Calculated properties

Ti2N2O (Cmc21) was studied in RPBE, where its electron effective mass equals 0.96 electron masses.